Calculated properties

| Crystal | Symmetry | Theory | V/N [Å³/atom] |
|---|---|---|---|
| monoclinic Br2CdClNa | P2_1/m | GGA-PBEsol | 27.8 |